Simulation summary

Compound	Symmetry	System	Theory	Remark	Result
Y2ScGaN	P4/mmm	neutral Ga-on-N antisite, 30-atom cell	r2SCAN+D3(BJ)	-	density of states within about 0.4 eV of the Fermi level 0.495 states/eV per atom
Chevrel-phase Mo₆YS₈	-	Y_Mo (q = 0), supercell of 30 atoms	r²SCAN	doubtful: the average over energy may be far from the value at the Fermi level itself, and can even change the other way	density of states within about 0.4 eV of the Fermi level 0.220 states/eV per atom
V₂TaZrGe₂	P4mm, No. 99	Zrᵢ (q = 0), supercell of 24 atoms	GGA-PBEsol	-	density of states within about 0.4 eV of the Fermi level 0.613 states/eV per atom
Ti2O3	Immm	-	r2SCAN+D3(BJ)	-	density of states within about 0.4 eV of the Fermi level 0.482 states/eV per atom
CrMn₄Se₈	R3̄m, No. 166	Cd_Mn (site 1 of 2), 1 out of 8	DFT-LDA	-	density of states within about 0.4 eV of the Fermi level 0.705 states/eV per atom; spin polarisation near the Fermi level 10.42 %; net spin moment of the cell 24.02 μB; largest spin moment on one atom 4.464 μB
In₂ZnSc	Cmcm, No. 63	Vac_Zn (q = 0), supercell of 32 atoms	r2SCAN+SOC	-	density of states within about 0.4 eV of the Fermi level 0.440 states/eV per atom
Al₁₆Co₇Ti₆	Fm3̄m, No. 225	Ir_Co (site 1 of 2), 1 out of 7	WC	-	density of states within about 0.4 eV of the Fermi level 0.732 states/eV per atom
FeSi2	P4/mmm	Pt substituting for Si, 6.25% Pt	HSEsol	-	density of states within about 0.4 eV of the Fermi level 0.168 states/eV per atom
cubic Laves phase Co₂Ti	-	-	DFT-LDA	-	density of states within about 0.4 eV of the Fermi level 1.399 states/eV per atom
AlTi₃C₂ MAX phase	-	Ni_Al, 1 out of 8	GGA-PBEsol	-	density of states within about 0.4 eV of the Fermi level 0.395 states/eV per atom
Ti₄HfN₅	I4/mmm, No. 139	Zr_Hf, 1 out of 5	TM	-	density of states within about 0.4 eV of the Fermi level 0.417 states/eV per atom
Au₂MgCa	P4/mmm, No. 123	Mg_Ca (q = 0), supercell of 32 atoms	r2SCAN+SOC	-	density of states within about 0.4 eV of the Fermi level 0.362 states/eV per atom
NiCuLaGe₂	Cmme, No. 67	Al_Ge (5-fold site), 1 out of 12	r2SCAN+SOC	-	density of states within about 0.4 eV of the Fermi level 0.431 states/eV per atom
Zr3CuAl3Ge2	P-62m	neutral Al vacancy, 27-atom cell	HISS	-	density of states within about 0.4 eV of the Fermi level 0.364 states/eV per atom
Sc6Al2CO	Fm-3m	Si substituting for Al, 1 in 8	GGA-PBEsol	-	density of states within about 0.4 eV of the Fermi level 0.474 states/eV per atom
Al₂Ir₂Mn₂VTa	P4̄m2, No. 115	Ir_V (q = 0), supercell of 32 atoms	vdW-DF-cx	-	density of states within about 0.4 eV of the Fermi level 0.359 states/eV per atom
In₅Ag₉	P3m1, No. 156	-	rVV10	doubtful	density of states within about 0.4 eV of the Fermi level 0.318 states/eV per atom
W₃Ta₂	P4/mmm, No. 123	Ti_W (site 3 of 4), 1 out of 24	GGA-PBEsol	-	density of states within about 0.4 eV of the Fermi level 0.646 states/eV per atom
MgCo6GaC2	Fm-3m	-	DFT-LDA	-	density of states within about 0.4 eV of the Fermi level 0.954 states/eV per atom; largest spin moment on one atom 0.001 μB
CaZn2Al2	P4/nmm	-	r²SCAN	-	density of states within about 0.4 eV of the Fermi level 0.321 states/eV per atom
CsCl-type AlPd	-	Ga_Pd, x_Ga = 6.25%	MS-B86bl	-	density of states within about 0.4 eV of the Fermi level 0.297 states/eV per atom
UPTe	I4/mmm	neutral P vacancy, 30-atom cell	DFT-LDA	-	density of states within about 0.4 eV of the Fermi level 2.171 states/eV per atom; spin polarisation near the Fermi level 62.80 %; net spin moment of the cell 15.68 μB; largest spin moment on one atom 1.511 μB
Cu3Au-type Pt₃Mn	-	Zn_Pt, 1 out of 24	HSE	-	density of states within about 0.4 eV of the Fermi level 0.474 states/eV per atom; spin polarisation near the Fermi level 3.50 %; largest spin moment on one atom 4.351 μB
Ga₂ZnRh₄Mg	P4/mmm, No. 123	Vac_Ga (q = 0) (site 2 of 2), supercell of 32 atoms	AM05	-	density of states within about 0.4 eV of the Fermi level 0.515 states/eV per atom
PtNi2Si3	R3m	-	HSE	-	density of states within about 0.4 eV of the Fermi level 0.326 states/eV per atom
Hf3Ti4N7	I4mm	C substituting for N (site 1 of 7), 7.14% C	rev-vdW-DF2	-	density of states within about 0.4 eV of the Fermi level 0.381 states/eV per atom
Al₆CoSi₂	P6̄2m, No. 189	Ge_Si, x_Ge = 8.33%	optB86b-vdW	-	density of states within about 0.4 eV of the Fermi level 0.262 states/eV per atom
WVO₄	I4₁md, No. 109	-	WC	-	density of states within about 0.4 eV of the Fermi level 0.404 states/eV per atom
Cu2Sb-type AlMnGe	P4/nmm, No. 129	Ni_Al, 1 out of 8	r²SCAN	-	density of states within about 0.4 eV of the Fermi level 0.400 states/eV per atom; spin polarisation near the Fermi level 5.29 %; net spin moment of the cell 19.39 μB; largest spin moment on one atom 2.614 μB
MnP-type PtSi	-	Cu_Pt, x_Cu = 25%	DFT-LDA	-	density of states within about 0.4 eV of the Fermi level 0.290 states/eV per atom
Ni₅PdPt₂	R3m, No. 160	-	TM	-	density of states within about 0.4 eV of the Fermi level 1.200 states/eV per atom; spin polarisation near the Fermi level -62.99 %; largest spin moment on one atom 0.831 μB
WNb₂Zr₂C₅	Cm, No. 8	Vac_C (q = 0) (site 2 of 5), supercell of 30 atoms	HSE	-	density of states within about 0.4 eV of the Fermi level 0.251 states/eV per atom